DFT results

Q: What does r²SCAN+SOC give for a (11-20)-oriented surface of ordered Ba0.5Sr0.25Ca0.25 in #160 (6.2 Å film) (remark: doubtful: the cells may differ in a second way, such as a distortion that only some of them made, so their differences needn't come from the stated change)?
A: The density of states N(E) averaged over approximately EF ± 0.2 eV is 1.804 states/eV per atom.

Q: What does rev-vdW-DF2 give for As9Se4S2 in P-1 (remark: doubtful: the cells may differ in a second way, such as a distortion that only some of them made, so their differences needn't come from the stated change)?
A: The density of states N(E) averaged over approximately EF ± 0.4 eV is 0.407 states/eV per atom and the E_mix (ref. As3Se2 and As3S2, both R-3m) is 0.573 meV per atom.

Task: estimate the r2SCAN meta-GGA result for ordered Hg0.5Zn0.5S0.5Se0.5 in #8.
Answer: volume per atom 24.3 Å³ per atom

Task: estimate the DFT (PBEsol) result for a (101)-oriented surface of Hf2TiGe2 in #127 (9.8 Å film).
Answer: E_surf 2.31 J/m2

Q: What does HISS+SOC give for a (0001)-oriented surface of Nb2W3Mo4 in #164 (16.6 Å film)?
A: The density of states N(E) averaged over approximately EF ± 0.2 eV is 0.426 states/eV per atom.

Task: estimate the r2SCAN meta-GGA result for a (010)-oriented surface of Au9Sn in #12 (6.2 Å film).
Answer: mean NN distance 2.858 Å, extent of the slab's atomic coordinates along the surface normal 4.379 Å and smallest interatomic separation 2.826 Å

Task: estimate the SevenNet-l3i5 (machine-learned potential) result for a neutral Pd vacancy (site 2 of 7) in PtPd14Bi in Amm2 (32-atom cell, from the pure elements).
Answer: formation enthalpy 0.86 eV

Task: estimate the BEEF-vdW result for a Sb-for-Po substitution (next to 2 La and 4 Y) in LaY3Po4 in #221 (1 in 16).
Answer: density of states N(E) averaged over approximately EF ± 0.4 eV 0.783 states/eV per atom

Task: estimate the SCAN result for a Se-for-S substitution (2-fold site) in NaH2S2O4 in #5 (1 in 8) (remark: doubtful: it includes the strain energy of another functional's geometry).
Answer: ΔE_sub 0.23 eV

Task: estimate the DFT-LDA result for a (110) surface slab of PtCuAl (about 8 Å thick, with Ag for the outermost Cu).
Answer: density of states N(E) averaged over approximately EF ± 0.2 eV 0.401 states/eV per atom

Task: estimate the r2SCAN meta-GGA result for a S-for-Cl substitution (site 2 of 2) in LiAgPb2Cl6 in #146 (1 in 18).
Answer: net magnetic moment of the simulation cell (spin only) 1 μ_B and maximum spin magnetic moment on a single atom 0.338 μ_B

Q: What does r2SCAN meta-GGA give for a neutral Ga interstitial in Sc3PdGa5 in P31m (27-atom cell)?
A: The density of states N(E) averaged over approximately EF ± 0.4 eV is 0.348 states/eV per atom.

Q: What does HSE06 hybrid DFT give for a neutral Si vacancy (site 3 of 3) in Si3CSn2 in #8 (36-atom cell, from the pure elements) (remark: doubtful: it includes the strain energy of another functional's geometry)?
A: The formation enthalpy is 3.42 eV.

Task: estimate the HSE06 hybrid DFT result for CaSe2O5 in C2/c.
Answer: computed largest energy gap near the Fermi level 5.064 eV and computed energy gap between occupied and unoccupied states 5.064 eV

Q: What does PET-MAD-S 1.6 (machine-learned potential) give for Ba6Sr2Mg in #8?
A: The polycrystalline transverse sound velocity is 1.245 km s⁻¹ and the Debye temperature from elastic constants is 107.7 K.

Q: What does HSE06 hybrid DFT give for a neutral Ga vacancy (next to 1 As and 3 P) in In3Ga4P4As3 in R3m (42-atom cell) (remark: doubtful: the moment doesn't fit the electron count, so bands are partly filled on this k-mesh)?
A: The computed largest energy gap near the Fermi level is 0.314 eV, the computed energy gap between occupied and unoccupied states is 0.000 eV, the net magnetic moment of the simulation cell (spin only) is 2 μ_B and the maximum spin magnetic moment on a single atom is 0.287 μ_B.